DFT-PBEsol gives In4GaP5 (I-4) an elastic constant C13 of 54.37 GPa, an elastic constant C33 of 101.5 GPa, an elastic constant C44 of 46.93 GPa, a Poisson's ratio (Hill average) of 0.283, a Vickers hardness (empirical estimate) of 5.361 GPa and a longitudinal speed of sound in a polycrystal of 5.002 km/s.